Computed values

We ran r²SCAN+U on MgZn2V3O8 (space group C2/m) and found that its ΔH_f is -2.40 eV/atom.

We ran r²SCAN on lithium niobite (LiNbO2) and found that its ΔH_f is -2.61 eV/atom.

We ran r²SCAN on zinc-blende boron monoarsenide and found that its ΔH_f is -0.10 eV/atom.

We ran r²SCAN on double perovskite Sr2MgOsO6 and found that its ΔH_f is -2.47 eV/atom.

We ran r²SCAN on a randomly mixed alloy of Pt3Ge0.5Ga0.5 (space group I4/mcm) (remark: The cell didn't keep the structure that is given, since the atoms of one kind of site moved 0.10 Å together, so its values are those of a distorted form) and found that its ΔH_f is -0.40 eV/atom.

We ran r²SCAN on a randomly mixed alloy of ZnSi0.25Sn0.75P2 (space group I-42d) and found that its ΔH_f is -0.29 eV/atom.

When BaSnO2 (space group P21/c) is calculated with r²SCAN, the ΔH_f is -2.20 eV/atom.

We ran r²SCAN+U+rVV10 on MnVBr4 (space group P2/m) and found that its ΔH_f is -1.23 eV/atom.

When Ac(NO3)(OH)2 (space group P21) is calculated with r²SCAN+rVV10, the ΔH_f is -1.69 eV/atom.

We ran r²SCAN on a randomly mixed alloy of Nb0.75Ni2.25P (space group I-4) (remark: The cell didn't keep the structure that is given, since its atoms moved up to 1.5 Å from their sites and it was strained by 15%, so its values are those of a distorted form) and found that its ΔH_f is -0.46 eV/atom.

When a randomly mixed alloy of Y0.5Al1.5O3 (space group R-3c) is calculated with r²SCAN (remark: The cell didn't keep the structure that is given, since its atoms moved up to 1.3 Å from their sites, so its values are those of a distorted form), the ΔH_f is -3.30 eV/atom.

When CaCoSi (space group P4/nmm) is calculated with r²SCAN+rVV10, the ΔH_f is -0.47 eV/atom.